Crystal	Space group	System	Theory	Remark	Result
α-quartz silicon dioxide	P3_221, trigonal	Ir_i, total magnetization (μB): 0 for q = +3, 1 for q = +2, metastable minimum for q = +2	DD-r²SCAN	an unsure charge correction	(3+/2+) defect level above the top of the valence band 1.65 eV; (3+/2+) defect level below the bottom of the conduction band 8.93 eV
diamond (carbon)	-	Fe_i	HSE	a lower state may be missing; less sure for a partly filled d or f shell; the host's gap may be too narrow; this method missed its lab check	(+/0) defect level above the top of the valence band 1.50 eV; (+/0) defect level below the bottom of the conduction band 3.80 eV; (0/−) defect level above the top of the valence band 3.55 eV; (0/−) defect level below the bottom of the conduction band 1.75 eV; (−/2−) defect level above the top of the valence band 4.95 eV; (−/2−) defect level below the bottom of the conduction band 0.35 eV
zinc-blende GeSi	F-43m	interstitial F	DD-RSH-CAM	a lower state may be missing; this method missed its lab check	(+/−) defect level above the top of the valence band 0.33 eV; (+/−) defect level below the bottom of the conduction band 0.67 eV
monoclinic HfO2	P21/c	Co on Hf's site, net spin 3 μB at charge +2 and 2 μB at charge +1, in a metastable form at charge +1	HSE	the same atoms are lower as another defect; the spin is unsure; the host itself traps this carrier about as well	(2+/+) defect level above the top of the valence band 0.39 eV; (2+/+) defect level below the bottom of the conduction band 5.32 eV
InGaZnO4	P2/m	Sn on Ga's site next to a vacancy of O, with its cations ordered, on the O site with 2 Ga + 2 Zn neighbours at a mean 1.99 Å, net spin 0 μB at charge +3 and 1 μB at charge +2, in a metastable form at charge +3	DD-r²SCAN	one charge is never the lowest (negative U); the pair isn't bound at some charges	(3+/2+) defect level above the top of the valence band 1.47 eV; (3+/2+) defect level below the bottom of the conduction band 2.61 eV
2H-molybdenum(IV) sulfide	P6_3/mmc, hexagonal	vanadium substituting for molybdenum	r²SCAN+rVV10 with HSE06 band edges + a hydrogenic model with r²SCAN's band mass	less sure for a partly filled d or f shell; this method missed its lab check	(0/−) defect level above the top of the valence band 0.09 eV; (0/−) defect level below the bottom of the conduction band 1.39 eV
B_Se defect in a free-standing 1T-PtSe2 monolayer	-	-	dielectric-dependent range-separated hybrid r²SCAN	such values missed their lab check	(+/0) defect level above the top of the valence band 0.48 eV; (+/0) defect level below the bottom of the conduction band 1.99 eV; (+1/0) transition level referenced to vacuum -5.96 eV; (0/−) defect level above the top of the valence band 1.23 eV; (0/−) defect level below the bottom of the conduction band 1.24 eV; (0/-1) transition level referenced to vacuum -5.21 eV
Y on N's site in free-standing monolayer h-BN	-	-	rev-vdW-DF2	the electrons may not be bound; the same atoms are lower as another defect; such values missed their lab check	(0/−) defect level above the top of the valence band 3.64 eV; (0/-1) transition level referenced to vacuum -2.33 eV
HZO	P2_1, monoclinic	As_i, ordered alloy	r²SCAN with HSE06 band edges	a lower state may be missing; the guest may have taken a host atom's site; the host's gap may be too narrow	(−/3−) defect level above the top of the valence band 3.72 eV; (−/3−) defect level below the bottom of the conduction band 1.99 eV
gallium(III) nitride	-	Nb_Ga, total magnetic moment 1 μB for q = +1 and 2 μB for q = 0	r²SCAN	one charge would lose its carrier to a band; this method missed its lab check	(+/0) defect level above the top of the valence band 2.51 eV; (+/0) defect level below the bottom of the conduction band -0.15 eV
an extra Zn atom in amorphous SiOₓ with x = 1.75	-	mean over cells' lowest sites	PBEsol on r²SCAN geometries	not checked against measurements; the glass is a bond-switching model	(2+/0) defect level above the top of the valence band 0.88 eV
a vacancy of Se in free-standing monolayer WSSe (Janus 2H)	-	-	dielectric-dependent range-separated hybrid r²SCAN	such values missed their lab check	(0/−) defect level above the top of the valence band 2.09 eV; (0/−) defect level below the bottom of the conduction band 0.67 eV; (0/-1) transition level referenced to vacuum -4.02 eV
cuprite (dicopper oxide)	-	As_Cu	r²SCAN with HSE06 band edges	spin-orbit coupling matters here, and is left out; a charge may not be stable	(+/0) defect level above the top of the valence band 0.89 eV; (+/0) defect level below the bottom of the conduction band 1.14 eV; (0/−) defect level above the top of the valence band 1.04 eV; (0/−) defect level below the bottom of the conduction band 0.99 eV; (−/2−) defect level above the top of the valence band 1.95 eV; (−/2−) defect level below the bottom of the conduction band 0.08 eV
indium(III) arsenide	-	Sn_In	r²SCAN+rVV10 with HSE06 band edges + a hydrogenic model with r²SCAN's band mass	spin-orbit coupling matters here, and is left out; this method missed its lab check	(+/0) defect level above the top of the valence band 0.42 eV; (+/0) defect level below the bottom of the conduction band 0.00 eV
magnesia	-	P_i	G0W0 from r²SCAN + r²SCAN relaxation energies	a lower state may be missing; an unsure finite-size correction; the host's gap may be too narrow; not converged with the cell's size; not checked against measurements	(5+/3+) defect level above the top of the valence band 1.75 eV
a vacancy of W in free-standing monolayer WSe2 (2H) under 4% biaxial tension	-	-	r²SCAN+rVV10	such values missed their lab check	(+/0) defect level above the top of the valence band -0.21 eV; (+/0) defect level below the bottom of the conduction band 1.33 eV; (+1/0) transition level referenced to vacuum -5.62 eV; (0/−) defect level above the top of the valence band 0.77 eV; (0/−) defect level below the bottom of the conduction band 0.34 eV; (0/-1) transition level referenced to vacuum -4.63 eV